Simulation summary

Compound  Symmetry  System  experiment  Theory  Formation energy from the elements [eV/atom]
W4AlGeC2  P-6m2  -  -  mBEEF  0.2
Co3 Cu2  R-3m  -  -  PBEsol  0.1
P1 Sc1 Te1  P4/nmm  -  -  PBEsol  -1.0
UAs  P63/mmc  started as wurtzite  UAs (Fm-3m): formation enthalpy -234.3 kJ/mol, or -1.2142 eV/atom (298 K)  MACE-MPA-0 (machine-learned potential)  -0.3